Calculated properties

| Compound | Space group | Case | Theory | Solution energy of As [eV] | Solution enthalpy ΔH_sol of As at the solid solubility limit [eV] | Change in supercell volume due to one As atom [Å3] | Heat of solution at saturation minus that from the element [eV] |
|---|---|---|---|---|---|---|---|
| NiIr3Si4 | P2_1/m, #11 | dilute-limit As incorporation | DFT (r2SCAN) | -0.09 | 0.37 | 3.0 | 0.46 |
| Hf2Ni3Si5 | Ibam, #72 | dilute-limit As incorporation | DFT (r2SCAN) | 1.04 | 1.58 | 3.6 | 0.54 |